Computed values

compound	symmetry	system	functional	remark	result
wurtzite ZnO with 4.17% of the anions replaced by Se	-	Zn48O46Se2 periodic cell, no epitaxial constraint, relaxed lattice, free of domain walls	r²SCAN+rVV10	not checked against measurements	piezoelectric tensor element e33 1.30 C/m²; piezoelectric tensor element e31 -0.62 C/m²; piezoelectric tensor element e15 -0.51 C/m²; e31,f -1.28 C/m²
Al (aluminum)	Fm-3m	three-layer twin on (111), both boundaries taken together	PBEsol on r²SCAN geometries	not checked against measurements	fault energy per unit area 111 mJ/m²
interstitial S inside the layer in free-standing monolayer TiS3	-	-	HSE06 hybrid DFT	the same atoms are lower as another defect; a charge is only barely stable; such values missed their lab check	ε(2+/+) − E_v -0.31 eV; E_c − ε(2+/+) 1.40 eV; position of the +2/+1 defect transition level relative to E_vac -6.08 eV; ε(+/0) − E_v 0.09 eV; E_c − ε(+/0) 1.00 eV; position of the +1/0 defect transition level relative to E_vac -5.67 eV
N2O on clean Ge(100)-p(2×2) with buckled dimers	-	molecular adsorbate, areal density 0.78 nm⁻²	r²SCAN+rVV10	at best metastable, as a reacted form is lower in r2SCAN+rVV10	Bader charge on the adsorbate (net, positive for electron loss) -0.04 e; shift in the local vacuum level above the surface upon adsorption -0.09 eV
HfI4 adsorbed on Mo(110)-(2×1)-O with 0.5 ML O in threefold hollows	-	molecular adsorbate, areal density 0.89 nm⁻²	r²SCAN+rVV10	-	shortest adsorbate–surface I–Mo distance 2.88 Å; shortest adsorbate–surface Hf–O distance 2.01 Å; largest change in Hf-I bond length on adsorption 0.360 Å
amorphous Si2N2O	-	reaction Si-O + HCl → Si-Cl + H-O of one molecule with one Si-O bond, lowest found in a search over such bonds	PBE0-D3(BJ) on r²SCAN+rVV10 geometries	the same calculation in r2SCAN+rVV10 missed its lab check on reaction energies; a learned potential made the glass; the attacked bond doesn't fully break	overall reaction energy from the free gas molecule and guest-free glass to the product (negative if downhill) -0.40 eV
the aqueous cleavage of the Ge-Si bond of Ge(OH)3-SiH3 (a cluster model of SiGe) by water	-	3 further explicit waters, in pure water, associative path	ωB97M-V/C-PCM//B3LYP-D4	this method missed its lab check; ωB97M-V's barriers for Ge and SiGe are far above those from measured etch rates	ΔG‡(25 °C, largest rise from reactants or any earlier minimum) 182.3 kJ mol⁻¹; lg(k/s⁻¹) per bond from Eyring theory in pure H2O at 25 °C -19.1
amorphous InGaO_x (In/Ga = 1/1)	-	In atom (neighbours O at 2.14, 2.16, 2.22, 2.22 and 2.32 Å; H at 1.87 Å; nearest metal In at 3.17 Å; 1.87 Å from the defect) at interstitial H (charge -1; as H on metal; nearest metals In at 1.9 Å, In at 2.3 Å, In at 2.7 Å, In at 3.2 Å and Ga at 3.4 Å)	r2SCAN meta-GGA	not checked against measurements; a learned potential made the glass; usually not the lowest form at this charge; without the cell's charged background, about 0.2 eV higher per unit of positive charge; with the core hole its sign may differ	initial-state In 1s binding energy relative to the average for indium in the defect-free film 0.14 eV; In 1s binding energy shift in the initial-state approximation, relative to the same atom without the defect -0.05 eV
amorphous InGaZnO4	-	Zn atom (bonded to 4 O; 2.98 Å from the defect) at interstitial H (charge +1; as a hydroxyl; nearest metals Ga at 2.4 Å, Zn at 2.5 Å, Zn at 2.7 Å, Zn at 2.8 Å and Ga at 3.0 Å)	HSE06 on r²SCAN geometries	such values missed their lab check; a learned potential made the glass	⁶⁷Zn quadrupolar coupling constant C_Q -15.1 MHz
amorphous GaZnO_x (Ga/Zn = 1/5)	-	Zn atom (neighbours O at 1.89, 1.95 and 2.01 Å; H at 1.64 Å; nearest metal Zn at 3.06 Å; 1.64 Å from the defect) at interstitial H (charge -1; as H on metal; nearest metals Zn at 1.6 Å, Zn at 1.8 Å, Zn at 1.9 Å, Zn at 3.3 Å and Zn at 3.4 Å)	HSE06 ΔSCF on r²SCAN geometries	not checked against measurements; a learned potential made the glass; usually not the lowest form at this charge; without the cell's charged background, about 0.2 eV higher per unit of positive charge	XPS chemical shift ΔE_b of the Zn 2p level relative to its mean in the defect-free film -0.15 eV
one Cr atom on suspended single-layer 1H-MoS2 with two adjacent S2 double vacancies, each an empty column	-	adatom at its binding site	r²SCAN+rVV10	this method missed its lab check	d_⊥ from the sheet mid-plane 2.07 Å
dipolar dissociation (DD) channel e⁻ + PtO(OH) → [OH]⁻ + [PtO]⁺ + e⁻ (gas phase)	-	-	r²SCAN-D4//ωB97X-D3(BJ)	not checked against measurements	0 K thermochemical limit for the reaction 11.98 eV
amorphous Al2O3 with 7.2×10¹⁴ OH/cm²	-	reaction [C4H9O3P]H* + MoF6 → [C4H9O3P]MoF5* + HF at a full inhibitor layer of butylphosphonic acid (bound by BuPO3H2 + OH* → PC4H10O3* + H2O; 5.4 per nm²), in-plane cell area 1.11 nm², pressure of the gas 10 Pa	transition-state theory on rev-vdW-DF2//r²SCAN+rVV10	not checked against measurements; one patch of a glass that a learned potential made; the reference layer relaxed to a lower form; the slab has a lower form; with estimated vibrations	log10 of the net rate per site in s⁻¹ at 250 °C, ignoring competing reactions -13.5; log10 of the net rate per site in s⁻¹ at 400 °C, ignoring competing reactions -10.6; log10 of the net rate per site in s⁻¹ at 550 °C, ignoring competing reactions -8.7
the reactant complex of the gas-phase ligand exchange TiCpCl3 + Al(CH3)3 → Ti(CH3)CpCl2 + Al(CH3)2Cl	-	singlet	ωB97X-D3(BJ)	-	ΔS with respect to the free reactants at 298 K and 1 bar -186.7 J/(mol K); net Hirshfeld charge on the first reactant moiety 0.24 e
amorphous InGaO_x (In/Ga = 3/1)	-	O atom (bonded to 2 In and 1 Ga; 3.49 Å from the defect) at an O vacancy holding one H (charge +1; as H on metal; the missing O was bonded to 4 In; nearest metals In at 2.1 Å, In at 2.2 Å, In at 2.3 Å, In at 3.0 Å and Ga at 3.3 Å)	HSE06 on r²SCAN geometries	such values missed their lab check; a learned potential made the glass	oxygen-17 quadrupolar coupling C_Q -4.02 MHz
α-antimony telluride	-	W on the Sb site	HSE06 hybrid DFT	-	distance between W and its nearest neighbor Te in the 0 charge state 2.80 Å; distance of the W atom from the lattice site, charge 0 0.24 Å
hydroxylated β-Ga2O3(010) surface with 5.8 terminal and 5.8 bridging OH groups per nm²	-	surface O atom (bonded to 3 Ga; 1.9 Å below the surface's top heavy atom; one of 4 alike)	r²SCAN on r²SCAN+rVV10 geometries	-	O Bader charge (ground state) -1.28 e; q_Bader(O) with the core hole (hole charge included) -0.78 e; initial-state ΔBE(O 1s) range across like atoms (max − min) 0.16 eV
elementary step TiI4* + SiI3* → TiI3* + SiI4* on Si-terminated C54-TiSi2(111)	-	-	rev-vdW-DF2	this method puts whole depositions too far uphill	reaction energy E_rxn, non-interacting separate adsorbates 0.63 eV
gaseous TiH2Cl	-	name: chlorodihydridotitanium	ωB97X-D3(BJ)	-	Hirshfeld charge on Ti 0.53 e; Hirshfeld partial charge on each hydrogen atom -0.17 e; Hirshfeld charge on Cl -0.20 e; Hirshfeld spin population ρ_spin(Ti) 1.03; Hirshfeld atomic spin population of each H -0.02; Hirshfeld spin population ρ_spin(Cl) 0.01
(111) face of silicon with F at a coverage of 5.2 nm⁻² substituting for H in an original termination of one H per outermost atom	-	recoil ejection of SiF from the surface, outward momentum normal to the surface imparted to the entire SiF moiety, attached via 3 Si–Si bonds with its Si lying 1.62 Å beneath the topmost atom, 1.15 nm² simulation cell, 0 K	r2SCAN meta-GGA	Bader's method divides the host's own bonds unreliably	Bader charge on the kicked Si atom before the kick 0.67 e; mean Bader charge on the bonded Si neighbors before the kick 0.03 e
rock salt Al0.67Sc0.33N with B on 16.7% of the cation sites	-	stress-free, one quasi-random Al24Sc16B8N48 cell	DFT-LDA	the same calculation in r2SCAN+rVV10 missed its lab check	energy relative to the wurtzite phase 65.2 meV per formula unit
bare monoclinic-phase HfO2 (001) substrate	-	F atom (bonded to Hf of the surface; accepting an H bond from O) of reacted HF (split into F (on Hf) and H (on O)), surface concentration Γ = 0.95 nm⁻²	PBEsol ΔSCF on r²SCAN+rVV10 geometries	its lab check passed, but had no case like this; the surface is metastable, as it has a lower form; other products may be lower	F 1s XPS binding energy referred to the vacuum level of the surface before adsorption and calibrated to a single measured peak 690.49 eV
C15 CaPd2	Fd-3m	r²SCAN geometry	r²SCAN+SOC	-	specific Sharvin conductance, (001) plane 0.466 ×10¹⁵ S/m²; specific Sharvin conductance, (110) plane 0.469 ×10¹⁵ S/m²; specific Sharvin conductance, (111) plane 0.460 ×10¹⁵ S/m²
NH2/NH-terminated a-Si3N4 (4.3 NH2 nm⁻², 4.3 NH nm⁻²)	-	etch step (*N)3Si(NH2) + H2O(g) → (*N)3Si(OH) + NH3(g) (H2O replacing NH2), scission of the 1.72 Å bond at the Si with starting Si-N bonds of 1.72, 1.75, 1.77 and 1.77 Å, in-plane cell area 1.16 nm²	transition-state theory on r²SCAN+rVV10	this method missed its lab check on barriers; its edge-sharing tetrahedra may be unusually reactive; one patch of a glass that a learned potential made; one site of one small amorphous model; the surface is metastable, as it has a lower form	log10(r/s⁻¹) for barrier crossing per vacant site from the gas at 1 Torr and 250 °C -7.3; log10(r/s⁻¹) for barrier crossing per vacant site from the gas at 1 Torr and 600 °C -3.8; log10(k/s⁻¹) for barrier crossing from the adsorbed state at 25 °C -14.5; log10(k/s⁻¹) for barrier crossing from the adsorbed state at 250 °C -3.3; log10(k/s⁻¹) for barrier crossing from the adsorbed state at 600 °C 2.7
gas-phase reaction CH3N(CH3)CH2CHNCH3 → HN(CH3)2 + CH2CHNCH2	-	-	rev-vdW-DF2//PBE0-D3(BJ)	the same calculation in ωB97M-V missed its lab check on main-group barriers	ΔH‡(298 K), single step 259.3 kJ mol⁻¹
Si-terminated bare CoSi2(111) surface (outermost trilayer Si-Co-Si)	-	surface Co atom (bonded to 7 Si, and to Si of the adsorbate; 0.4 Å below the adsorbate-free surface's top heavy atom) beside reacted SiHCl3 (split into Cl2Si (on Co and Si), H (on Si) and Cl (on Co and Si)), surface concentration Γ = 0.91 nm⁻²	r²SCAN+rVV10	other products may be lower	smallest bond length d(Co–Si) 2.22 Å; distance from Co to its farthest bonded Si neighbor 2.45 Å; interatomic distance of the Co-Si bond (substrate to adsorbate) 2.17 Å
Cu2O(100) with a bridging OH density of 5.6 nm⁻², as a model of the native oxide on Cu	-	H2O adsorbed on a full inhibitor layer of acetylacetone (enol) (bound by Hacac + OH* → C5H7O2* + H2O; 2.8 per nm²), surface cell area 1.43 nm²	optB88-vdW//r²SCAN+rVV10	r2SCAN+rVV10 missed its lab check on layers' densities and losses	adsorption energy for molecular (undissociated) adsorption, negative if favorable -0.49 eV
O on Te's site beside a vacancy of Te across the layer in free-standing monolayer 2H-MoTe2	-	-	dielectric-dependent range-separated hybrid r²SCAN	such values missed their lab check	ε(0/−) − E_v 1.42 eV; E_c − ε(0/−) 0.48 eV; position of the 0/-1 defect transition level relative to E_vac -3.98 eV
wurtzite GaN	P63mc	interstitial N, charge +1, spin 1, about Cs symmetry, nucleus: Ga with 4 N at 1.92 to 1.95 Å, 4.56 Å from the atom with the most spin, mean of 2 alike	PBEsol on HSE06 geometries	the isotropic part lacks core polarization	gallium-69 contact hyperfine constant 8.97 MHz; dipolar hyperfine coupling T(⁶⁹Ga) (A∥ = A_iso + 2T) 1.19 MHz
H2O(a) + O(a) → 2 OH(a) step at the iridium (211) surface	-	-	harmonic transition-state theory on RPBE//rev-vdW-DF2	-	log10 of the forward rate constant in s⁻¹ at 200 °C, per site at unit coverages 9.8; log10 of the forward rate constant in s⁻¹ at 300 °C, per site at unit coverages 10.1; log10 of the forward rate constant in s⁻¹ at 400 °C, per site at unit coverages 10.3; log₁₀(k_−1/s⁻¹), reverse step, per site with θ = 1 for each reacting adsorbate, T = 300 °C 8.0
single Si dopant replacing a host atom 4.6 Å under the W(100) surface	-	-	rev-vdW-DF2	-	height h of Si above the top atoms of the bare surface -4.65 Å; off-center displacement of Si 0.01 Å; distance between Si and the closest W atom 2.72 Å; Bader charge on Si -0.29 e; maximum displacement of the host atoms 0.06 Å
amorphous In-Ga-Zn oxide (In:Ga:Zn = 1:3:6)	-	In atom (bonded to 5 O; 3.92 Å from the defect) at an O vacancy (charge +2; the missing O was bonded to 1 In and 2 Zn; nearest metals In at 2.3 Å, Zn at 2.6 Å, Zn at 2.9 Å, Zn at 2.9 Å and Zn at 3.1 Å)	LAK on r²SCAN geometries	such values missed their lab check, which had only other elements; a learned potential made the glass	¹¹⁵In quadrupole coupling C_Q (eQV_zz/h) 234 MHz